Simulation summary

r2SCAN+rVV10 gives C10H14Cd2Cl4CuN4O8 (P-1) an elastic constant C44 of 11.7 GPa, an elastic constant C55 of 14.0 GPa, an elastic constant C66 of 15.0 GPa, an elastic constant C14 of 4.2 GPa, an elastic constant C15 of 9.3 GPa and an elastic constant C16 of -1.5 GPa.
r²SCAN predicts that the Mg-Cu-Au compound MgCuAu₄ (C2/m, monoclinic) has an elastic constant C46 of -3.2 GPa.
r²SCAN predicts that the Y-Sc-Zn compound YSc₂Zn₃ (P4/mmm, tetragonal) has an elastic constant C11 of 110 GPa, an elastic constant C12 of 58.8 GPa, an elastic constant C13 of 58.5 GPa, an elastic constant C33 of 114 GPa, an elastic constant C44 of 63.5 GPa and an elastic constant C66 of 66.7 GPa.
r²SCAN predicts that Na₂Y₃(TeO₃)₄Cl₃ (C2/c, monoclinic) has an elastic constant C11 of 78.0 GPa, an elastic constant C12 of 30.8 GPa, an elastic constant C13 of 46.9 GPa, an elastic constant C22 of 121 GPa, an elastic constant C23 of 29.7 GPa and an elastic constant C33 of 70.8 GPa.
r²SCAN gives the Zn-In-Ga compound ZnIn₂Ga₈ (P4/mmm, tetragonal) an elastic constant C11 of 77.4 GPa, an elastic constant C12 of 42.6 GPa, an elastic constant C13 of 42.4 GPa, an elastic constant C33 of 48.4 GPa, an elastic constant C44 of 7.3 GPa and an elastic constant C66 of 8.8 GPa.
r2SCAN+rVV10 predicts that sodium yttrium bromide (Na₃YBr₆) (P2₁/c, monoclinic) has an elastic constant C44 of 9.1 GPa, an elastic constant C55 of 7.8 GPa, an elastic constant C66 of 13.4 GPa, an elastic constant C15 of -1.0 GPa, an elastic constant C25 of -0.1 GPa and an elastic constant C35 of 3.0 GPa.
r2SCAN+rVV10 predicts that LiInI4 (P21/c) has an elastic constant C44 of 7.0 GPa, an elastic constant C55 of 8.4 GPa, an elastic constant C66 of 5.5 GPa, an elastic constant C15 of 3.0 GPa, an elastic constant C25 of -1.4 GPa and an elastic constant C35 of 0.5 GPa.
r²SCAN predicts that ordered Hf₀.₂₅Ti₀.₇₅Mn₂ (P3m1, trigonal) has an elastic constant C11 of 214 GPa, an elastic constant C12 of 21.6 GPa, an elastic constant C13 of 24.6 GPa, an elastic constant C33 of 221 GPa, an elastic constant C44 of 86.1 GPa and an elastic constant C14 of 0.6 GPa.
r²SCAN predicts that BaV₂SiO₈ (P-3, trigonal) has an elastic constant C11 of 91.2 GPa, an elastic constant C12 of -9.9 GPa, an elastic constant C13 of 32.2 GPa, an elastic constant C33 of 97.0 GPa, an elastic constant C44 of 48.4 GPa and an elastic constant C14 of 4.4 GPa.
r2SCAN+rVV10 predicts that cesium yttrium bromide (Cs₃Y₂Br₉) (R-3c, rhombohedral) has an elastic constant C11 of 31.0 GPa, an elastic constant C12 of 11.1 GPa, an elastic constant C13 of 8.6 GPa, an elastic constant C33 of 27.4 GPa, an elastic constant C44 of 5.4 GPa and an elastic constant C14 of 0.0 GPa.
r2SCAN+rVV10 predicts that Mg(BC4N4)2·2H2O (I-42d) has an elastic constant C11 of 26.9 GPa, an elastic constant C12 of 18.6 GPa, an elastic constant C13 of 21.4 GPa, an elastic constant C33 of 41.0 GPa, an elastic constant C44 of 7.6 GPa and an elastic constant C66 of 12.2 GPa.
r2SCAN+rVV10 predicts that C₁₂H₆O₂Br₄ (C2, monoclinic) has an elastic constant C44 of 7.4 GPa, an elastic constant C55 of 11.0 GPa, an elastic constant C66 of 2.6 GPa, an elastic constant C15 of -0.3 GPa, an elastic constant C25 of 0.5 GPa and an elastic constant C35 of 0.1 GPa.
r²SCAN gives the Sc-Ni-Ga compound ScNiGa₂ (Cmcm, orthorhombic) an elastic constant C11 of 215 GPa, an elastic constant C12 of 65.8 GPa, an elastic constant C13 of 111 GPa, an elastic constant C22 of 201 GPa, an elastic constant C23 of 65.3 GPa and an elastic constant C33 of 181 GPa.
r²SCAN gives the Zr-Ti-Pd-Cu compound ZrTiPdCu (P4mm, tetragonal) an elastic constant C11 of 193 GPa, an elastic constant C12 of 112 GPa, an elastic constant C13 of 115 GPa, an elastic constant C33 of 193 GPa, an elastic constant C44 of 81.9 GPa and an elastic constant C66 of 71.2 GPa.
r2SCAN+U gives nickel manganese tin oxide (Ni₂MnSnO₆) (R3, rhombohedral) an elastic constant C15 of 2.4 GPa.
r²SCAN gives zirconium titanium palladium arsenide (ZrTi₂Pd₄As₄) (Pm, monoclinic) an elastic constant C46 of -0.6 GPa.
r2SCAN+rVV10 gives Sn4Sb3Te (Cmmm) an elastic constant C11 of 95.0 GPa, an elastic constant C12 of 22.3 GPa, an elastic constant C13 of 56.1 GPa, an elastic constant C22 of 128 GPa, an elastic constant C23 of 19.2 GPa and an elastic constant C33 of 97.6 GPa.
r²SCAN predicts that Hf2AuSb3 (P-4m2) has an elastic constant C11 of 159 GPa, an elastic constant C12 of 89.3 GPa, an elastic constant C13 of 72.2 GPa, an elastic constant C33 of 175 GPa, an elastic constant C44 of 30.5 GPa and an elastic constant C66 of 94.2 GPa.
r²SCAN gives the Y-Pt-Au compound Y₂PtAu (P2₁/m, monoclinic) an elastic constant C46 of -1.6 GPa.
r²SCAN gives neodymium copper germanide (NdCu₂Ge₂) (I4/mmm, tetragonal) an elastic constant C11 of 194 GPa, an elastic constant C12 of 50.8 GPa, an elastic constant C13 of 75.2 GPa, an elastic constant C33 of 173 GPa, an elastic constant C44 of 69.0 GPa and an elastic constant C66 of 54.8 GPa.
r²SCAN gives RuPtAl2 (P4/mmm) an elastic constant C11 of 323 GPa, an elastic constant C12 of 186 GPa, an elastic constant C13 of 135 GPa, an elastic constant C33 of 396 GPa, an elastic constant C44 of 109 GPa and an elastic constant C66 of 125 GPa.
r2SCAN+rVV10 predicts that ordered Ba₀.₅Ca₂.₅As₂ (C2/m, monoclinic) has an elastic constant C44 of 27.2 GPa, an elastic constant C55 of 11.3 GPa, an elastic constant C66 of 27.6 GPa, an elastic constant C15 of -4.4 GPa, an elastic constant C25 of -0.9 GPa and an elastic constant C35 of -1.1 GPa.
r²SCAN gives strontium gallium phosphide (SrGa₂P₂) (P2/m, monoclinic) an elastic constant C44 of 33.7 GPa, an elastic constant C55 of 41.9 GPa, an elastic constant C66 of 68.9 GPa, an elastic constant C15 of 2.1 GPa, an elastic constant C25 of 6.0 GPa and an elastic constant C35 of 5.1 GPa.
r²SCAN gives the Pd-Au-In compound Pd₂Au₃In₂ (C2/m, monoclinic) an elastic constant C11 of 156 GPa, an elastic constant C12 of 122 GPa, an elastic constant C13 of 108 GPa, an elastic constant C22 of 157 GPa, an elastic constant C23 of 122 GPa and an elastic constant C33 of 155 GPa.